Calculated properties

CrHgS4Sr2 (P4/mmm, no. 123), sheared by +3% between the [001] and [100] axes
functional: PBE
calculated bandgap: 0.58 eV

GeN2OSi (Cm, no. 8), +3% uniaxial strain parallel to [010]
functional: HSE06@PBE
calculated smallest direct gap: 4.688 eV

Bi2CaO6Sn (R-3, no. 148), (0001)-plane biaxial strain: +1.5%
functional: PBE
strain-induced change in total energy: 3.659 meV atom⁻¹
average in-plane normal stress (+ tensile, − compressive): 2.598 GPa

SnSi2O6 (C222)
functional: HSE06@PBE
calculated bandgap: 5.30 eV

AgCu2Ge (F-43m), at 6 GPa
functional: PBEsol
electronic density of states near the Fermi level (within about 0.2 eV): 0.220 states/eV per atom
average electron speed at the Fermi level: 10.51 10⁵ m/s

Ni2GeSi (Pmn21), +3% biaxial strain in the (001) plane, other dimensions held
functional: PBE
remark: doubtful
electronic density of states near the Fermi level (within about 0.2 eV): 0.317 states/eV per atom
strain-induced change in total energy: 22.86 meV atom⁻¹

Sb2Te3, sheet
functional: PBE
calculated bandgap: 0.72 eV

PbTiO2S (P4/mmm), at 7.5 GPa
functional: PBEsol
volume: 14.3 Å³ per atom

L12 Ag3Au
functional: PBE
electronic density of states near the Fermi level (within about 0.2 eV): 0.275 states/eV per atom

In6SSe5, 2D form, ε_biax = +1% in plane
functional: MS2
CBM depth below vacuum: 4.39 eV

anatase O2Ti (I41/amd, no. 141), at 12 GPa
functional: PBEsol
total (electronic + ionic) dielectric constant: 40.5
experiment: O2Ti (anatase, I41/amd) at ambient pressure: static permittivity 31

Ag2TaNbO6 (P4/mmm), on the lattice of K2TaNbO6
functional: PBE0@PBE
calculated smallest direct gap: 4.056 eV